Calculated properties

monoclinic ZrO2 in P21/c, interstitial H next to interstitial H, charge +1, spin 1/2, about C1 symmetry, nucleus: O with 4 Zr at 2.15 to 2.27 Å, 3.87 Å from the atom with the most spin by DD-PBE0 on HSE06 geometries (remark: this charge is never the stable one) => isotropic ¹⁷O hyperfine coupling a -0.69 MHz, axial ¹⁷O hyperfine coupling b (A∥ = a + 2b) -2.78 MHz, quadrupole coupling eQVzz/h of ¹⁷O -0.62 MHz, net spin on the atom (in its Voronoi cell) 0.029 electrons
dissociation of adsorbed SiCl4 into adsorbed SiCl3 and Cl on Ir(111) by harmonic transition-state theory on r2SCAN+rVV10//rev-vdW-DF2 (remark: the same calculation in rev-vdW-DF2 missed its lab check on barriers; the saddle is mainly another motion than the bond's breaking) => log10 of the forward rate constant in s⁻¹ (200 °C) 6.8, log10 of the forward rate constant in s⁻¹ (300 °C) 7.7, log10 of the forward rate constant in s⁻¹ (400 °C) 8.4, log10 of the backward rate constant in s⁻¹ (300 °C, per site at unit coverages) -7.4, log10 of the reaction probability per collision from the gas (300 °C) -2.6
gas-phase ion-pair formation e⁻ + In(vinyl)2 → In(vinyl)⁺ + C2H3⁻ + e⁻ by ωB97M-V//ωB97X-D3(BJ) (remark: not checked against measurements) => thermochemical threshold energy at 0 K 8.23 eV
3C-silicon carbide, point defect Ni_{i}, charge state q = 0 by DFT-PBEsol => distance from Ni to C (the 4 nearest C) 1.98 Å, stretching force constant between Ni and C (the 4 nearest C) 9.3 eV/Å², distance from Ni to Si (the 6 nearest Si) 2.26 Å, stretching force constant between Ni and Si (the 6 nearest Si) 4.8 eV/Å²
AlMe3 adsorbed on α-quartz SiO2(0001) with 9.7 F per nm², associative (non-dissociative) adsorption at 0.70 nm⁻² by RPBE-D3//r2SCAN+rVV10 (remark: not checked against measurements; counts from the monomer, though the vapour can be largely dimers; at best metastable, as a reacted form is lower in r2SCAN+rVV10) => adsorption energy (negative if bound) -0.33 eV
(110)-oriented silicon with hydrogen surface termination outside the reaction site, band of the symmetric Si-H stretch of SiH2 bonded to Cl and Si (one mode per cell) at the reacting site after the step SiH2Cl2(g) → SiH2Cl* + Cl* (at two bonded surface atoms (bare Si and bare Si)), supercell cross-section 1.3 nm² by r2SCAN+rVV10 (remark: the product may have lower forms) => harmonic wavenumber 2222 cm-1, anharmonic wavenumber (Morse estimate) 2145 cm-1, harmonic wavenumber with D in place of H 1589 cm-1
gaseous Rh(O2CH)3, name: tris(formato)rhodium by ωB97M-V without VV10//ωB97X-D3(BJ) (remark: not checked against measurements) => mean static electronic polarizability 12.9 Å³
surface dissociation step CH4* + * → CH3* + H* on Al/Co-terminated CoAl(110) by rev-vdW-DF2 => C-H distance in the transition state (breaking bond) 1.51 Å, magnitude of the transition state's imaginary frequency (rigid slab) 986 cm-1, net Bader charge on the adsorbate in the transition state -0.23 e, zero-point correction to the forward barrier -0.12 eV